According to PBEsol, OSiSr$_3$ (Imma, #74) has a B$_0$ of 51 GPa.

According to PBEsol, BiInPd$_2$Ti$_2$ (I-42d, #122) has a B$_0$ of 121 GPa.

According to PET-OMat-S (machine-learned potential), B$_2$C$_2$Sr (I4/mcm, #140) has a B$_0$ of 123 GPa.

According to SevenNet-l3i5 (machine-learned potential), MgPt$_2$SrTi (I-4m2, #119) has a B$_0$ of 79 GPa.

At the r2SCAN level, BaN$_4$Sn$_2$Sr (I-4, #82) shows a B$_0$ of 90 GPa.

At the Stillinger-Weber (force field) level, Zn4Hg4SeSTe6 (Cm) shows a B$_0$ of 51 GPa.

According to SevenNet-0 (machine-learned potential), Co$_5$Cu$_2$ (Immm, #71) has a B$_0$ of 175 GPa.

According to PET-OMat-S (machine-learned potential), AuSnSb (P213) has a B$_0$ of 72 GPa.

According to PBEsol, Al$_4$BaO$_8$Pb (Pm, #6) has a B$_0$ of 77 GPa.

According to PBEsol, La$_2$MgNbO$_6$ (R-3, #148) has a B$_0$ of 158 GPa.

According to Stillinger-Weber (force field), Hg$_2$S$_4$SeZn$_3$ (I-4m2, #119) has a B$_0$ of 78 GPa.

At the PBEsol level, Ga$_4$InPSb$_4$ (R3m, #160) shows a B$_0$ of 53 GPa.

According to PBEsol, Ba$_4$Ca$_2$Sr$_3$ (C2/m, #12) has a B$_0$ of 12 GPa.

According to PBEsol, Mo$_2$PtTi$_3$ (Cmmm, #65) has a B$_0$ of 200 GPa.

At the PBEsol level, Hf$_4$MgZn (P4/mmm, #123) shows a B$_0$ of 88 GPa.

At the MACE-MPA-0 (machine-learned potential) level, AlIn$_2$N$_2$P (Imm2, #44) shows a B$_0$ of 101 GPa.

According to PBEsol, Cu$_2$Pt$_3$ (P4/m, #83) has a B$_0$ of 238 GPa.

At the r2SCAN level, monoclinic Cd$_{4}$SeTe$_{2}$S (Pm) shows a B$_0$ of 46 GPa.

According to PBEsol, C$_4$MoNb$_2$W (P3m1, #156) has a B$_0$ of 334 GPa.

According to PBEsol, MgSnSr$_2$ (Fm-3m, #225) has a B$_0$ of 29 GPa.

At the PET-OMAD-S (machine-learned potential) level, TiMoGe2Si2 (F222) shows a B$_0$ of 154 GPa.

At the PBEsol level, Zr6CoIn2 (P-62m) shows a B$_0$ of 108 GPa.

At the PBEsol level, CdS$_3$Zn$_2$ (Cmc2$_1$, #36) shows a B$_0$ of 73 GPa.

According to PBEsol, Pt$_5$Ta$_4$Zn (P4/mmm, #123) has a B$_0$ of 251 GPa.

According to PET-OMAD-S (machine-learned potential), AuPd$_2$Te$_6$ (P-31m, #162) has a B$_0$ of 73 GPa.

According to PBEsol, TaZn$_3$ (P6$_3$/mmc, #194) has a B$_0$ of 147 GPa.

According to PBEsol, CaPb$_2$SnTe$_4$ (P2/m, #10) has a B$_0$ of 44 GPa.

According to SevenNet-0+D3(BJ) (machine-learned potential), ClF$_2$GeK (P2$_1$/m, #11) has a B$_0$ of 14 GPa.

According to PBEsol, Sc$_2$TiZn$_6$ (P6/mmm, #191) has a B$_0$ of 96 GPa.

At the Hartree-Fock level, Al$_2$OS$_5$Si$_2$ (Cm, #8) shows a B$_0$ of 91 GPa.

According to PET-OMat-S (machine-learned potential), Al$_2$InN$_3$Zr$_6$ (Cmcm, #63) has a B$_0$ of 130 GPa.

According to PBEsol, Cd$_2$S$_2$TeZn (Cm, #8) has a B$_0$ of 57 GPa.